{"compound": "InHF2", "space_group": "P63/mmc, hexagonal", "method": "r²SCAN", "elastic stiffness c13 [GPa]": 21.10, "elastic stiffness c33 [GPa]": 21.75, "elastic stiffness c44 [GPa]": 0.67, "longitudinal sound velocity v_l (polycrystalline) [km/s]": 2.690}
{"compound": "SrCaZn4Al4N8", "space_group": "P1, triclinic", "method": "HSE06", "computed energy band gap [eV]": 3.10}
{"compound": "H4CuO2F2", "space_group": "C2/m", "method": "MS-PBEl", "threshold energy for strong absorption (10 per micrometer) [eV]": 5.058, "power reflection coefficient at 589 nm [%]": 5.004, "refractive index at 589 nm": 1.576, "k at 589 nm": 0.025, "refractive index at 193 nm": 1.463, "k at 193 nm": 0.113, "lab value": "refractive index = 1.534 (monoclinic, at 589 nm, greatest principal value)"}
{"compound": "MgZn3Se4", "space_group": "Cm, monoclinic", "method": "r²SCAN", "V/N [Å^3/atom]": 23.6}
{"compound": "Mn2CoMg", "space_group": "F-43m", "method": "BEEF-vdW", "remark": "doubtful", "magnetization M [μB/atom]": 0.26}
{"compound": "MgSn3N4", "space_group": "Pm-3m, cubic", "method": "HISS+SOC", "polycrystalline Poisson's ratio ν (Hill average)": 0.272, "longitudinal sound velocity v_l (polycrystalline) [km/s]": 6.632, "polycrystalline transverse sound velocity [km/s]": 3.710, "Θ_D (elastic) [K]": 531.2}
{"compound": "BaLaNaS3", "space_group": "Cmcm, orthorhombic", "method": "PBEsol", "formation energy per atom [eV per atom]": -1.83}
{"compound": "Mg4Sn3", "space_group": "Immm, orthorhombic", "system": "under 2 GPa pressure", "method": "PBEsol", "N(E) within ~0.2 eV of E_F [states/eV per atom]": 0.394}
{"compound": "Ba2CdAs2", "space_group": "Ibam, orthorhombic", "system": "fixed Ba2MgAs2 cell", "method": "GLLB-SC", "CBM effective mass [m₀]": 0.58}
{"compound": "Bi4P2Se3", "space_group": "P-3m1, trigonal", "method": "r2SCAN+D3(BJ)", "CBM effective mass [m₀]": 0.13}
{"compound": "CoAl3", "space_group": "P63/mmc, hexagonal", "system": "uniaxial [0001] strain of +1.5%", "method": "HSE06", "computed energy band gap [eV]": 0.00}
{"compound": "SrTaAsO6", "space_group": "P312, trigonal", "method": "BLYP", "reciprocal of the direction-averaged inverse hole effective mass [m₀]": 6.668}
{"compound": "NaCaPbNbO6", "space_group": "F-43m, cubic", "method": "DD-RSH-CAM", "computed minimum vertical band gap [eV]": 4.686}
{"compound": "Ba3Mo2O9", "space_group": "R-3m", "method": "HSE06", "computed energy band gap [eV]": 3.46}
{"compound": "CuAsSe4", "space_group": "C2/m, monoclinic", "method": "r2SCAN+D3(BJ)", "computed energy band gap [eV]": 0.00}
{"compound": "NpCuTe2", "space_group": "P21/c", "method": "PET-OMat-S (machine-learned potential)", "remark": "doubtful: it relaxed to a cell whose proportions differ from the given one's by over 8%", "incompressibility [GPa]": 41}
{"compound": "Ba3Zn2Pb2Ge2", "space_group": "Cm, monoclinic", "method": "PBEsol", "formation energy per atom [eV per atom]": -0.47}
{"compound": "BaHfTa2O8", "space_group": "P-3m1", "method": "PBEsol", "lowest zone-center optical phonon frequency (negative if imaginary) [1/cm]": -51.32}
{"compound": "Pb4S3Te", "space_group": "C2/m, monoclinic", "system": "uniaxial [100] strain of +1.5%, laterally clamped", "method": "PBEsol", "CBM effective mass [m₀]": 0.13}
{"compound": "Ti5Mo4", "space_group": "P-3m1, trigonal", "system": "-1.2% isotropic strain within the (10-10) plane", "method": "r²SCAN", "V/N [Å^3/atom]": 15.9}
{"compound": "Ir3PdNi4", "space_group": "Pmm2, orthorhombic", "method": "r²SCAN", "computed energy band gap [eV]": 0.00}
{"compound": "CoCuO4", "space_group": "I41md, tetragonal", "system": "under 4 GPa pressure", "method": "HSE06", "N(E) within ~0.4 eV of E_F [states/eV per atom]": 0.077, "near-E_F spin polarization [%]": 55.55, "largest local magnetic moment (spin contribution) [μB]": 0.923}
{"compound": "Ti3MoAl2", "space_group": "Cmmm", "method": "r²SCAN", "N(E) within ~0.4 eV of E_F [states/eV per atom]": 0.567}
{"compound": "PbSi5C3Ge3", "space_group": "P3m1, trigonal", "method": "LDA", "N(E) within ~0.4 eV of E_F [states/eV per atom]": 0.223}